Calculated properties

We ran PBEsol on tetragonal NbSb2Si2Zr in P4mm, tetragonal (at the lattice parameters of ZrNbSi2As2) and found that its elastic tensor component C33 is 374.9 GPa, its elastic tensor component C44 is 162.7 GPa, its ν_VRH is 0.241, its aggregate compressional wave velocity V_P is 7.047 km s⁻¹, its speed of sound (shear waves, polycrystal) is 4.116 km s⁻¹ and its θ_D from elastic constants is 531.6 K.
We ran PBEsol on hexagonal CsS2Sc in P6_3/mmc, hexagonal and found that its elastic tensor component C33 is 110.7 GPa, its elastic tensor component C44 is 29.67 GPa, its ν_VRH is 0.248, its aggregate compressional wave velocity V_P is 4.762 km s⁻¹, its speed of sound (shear waves, polycrystal) is 2.755 km s⁻¹ and its θ_D from elastic constants is 312.3 K.
When trigonal Al3CoNi in P3m1, trigonal (at the lattice parameters of Al3NiPt) is calculated with PBEsol, the elastic tensor component C33 is 204.5 GPa, the elastic tensor component C44 is 70.93 GPa, the ν_VRH is 0.204, the aggregate compressional wave velocity V_P is 6.472 km s⁻¹, the speed of sound (shear waves, polycrystal) is 3.947 km s⁻¹ and the θ_D from elastic constants is 529.4 K.
When Ba3As2P in P-62m is calculated with PBEsol, the elastic tensor component C33 is 58.66 GPa, the elastic tensor component C44 is 23.85 GPa, the ν_VRH is 0.301, the aggregate compressional wave velocity V_P is 3.580 km s⁻¹, the speed of sound (shear waves, polycrystal) is 1.911 km s⁻¹ and the θ_D from elastic constants is 196.5 K.
We ran PBEsol on InGa3Al3As7 in R3m (on the lattice of InGa3Al3P7) and found that its elastic tensor component C33 is 182.7 GPa, its elastic tensor component C44 is 32.41 GPa, its ν_VRH is 0.343, its aggregate compressional wave velocity V_P is 5.517 km s⁻¹, its speed of sound (shear waves, polycrystal) is 2.696 km s⁻¹ and its θ_D from elastic constants is 326.9 K.
We ran r2SCAN+rVV10 on trigonal Hf2NbS5Te in P3m1, trigonal and found that its elastic tensor component C33 is 40.83 GPa, its elastic tensor component C44 is 11.97 GPa and its ν_VRH is 0.224.
We ran r2SCAN on tetragonal Au2Nb2Ta in I4/mmm, tetragonal (at the lattice parameters of Nb2VAu2) and found that its elastic tensor component C33 is 320.4 GPa, its elastic tensor component C44 is 90.00 GPa, its ν_VRH is 0.353, its aggregate compressional wave velocity V_P is 4.790 km s⁻¹, its speed of sound (shear waves, polycrystal) is 2.281 km s⁻¹ and its θ_D from elastic constants is 298.3 K.
When delafossite copper scandium oxide in R-3m, rhombohedral is calculated with B3LYP, the elastic tensor component C33 is 368.8 GPa, the elastic tensor component C44 is 23.81 GPa, the ν_VRH is 0.335, the aggregate compressional wave velocity V_P is 6.843 km s⁻¹, the speed of sound (shear waves, polycrystal) is 3.405 km s⁻¹ and the θ_D from elastic constants is 482.5 K.
When trigonal CrMo2N4Ta in P-3m1, trigonal (at the lattice parameters of Mo2CrRuN4) is calculated with HSE06, the elastic tensor component C33 is 865.1 GPa, the elastic tensor component C44 is 267.4 GPa, the ν_VRH is 0.241, the aggregate compressional wave velocity V_P is 8.240 km s⁻¹, the speed of sound (shear waves, polycrystal) is 4.816 km s⁻¹ and the θ_D from elastic constants is 753.4 K.
When tetragonal GeSnTe4 in P-42c, tetragonal is calculated with r2SCAN (remark: doubtful: it relaxed to a cell whose proportions differ from the given one's by over 8%), the elastic tensor component C33 is 26.51 GPa, the elastic tensor component C44 is 15.73 GPa, the ν_VRH is 0.310, the aggregate compressional wave velocity V_P is 2.266 km s⁻¹, the speed of sound (shear waves, polycrystal) is 1.188 km s⁻¹ and the θ_D from elastic constants is 118.3 K.
We ran r2SCAN+D3(BJ) on trigonal S7TeTiW3 in P3m1, trigonal and found that its elastic tensor component C33 is 53.55 GPa, its elastic tensor component C44 is 13.48 GPa and its ν_VRH is 0.233.
When trigonal Al3As2B3Sb4 in P3m1, trigonal is calculated with r2SCAN, the elastic tensor component C33 is 202.3 GPa, the elastic tensor component C44 is 35.34 GPa, the ν_VRH is 0.269, the Vickers hardness (empirical model) is 5.783 GPa, the aggregate compressional wave velocity V_P is 5.072 km s⁻¹ and the speed of sound (shear waves, polycrystal) is 2.853 km s⁻¹.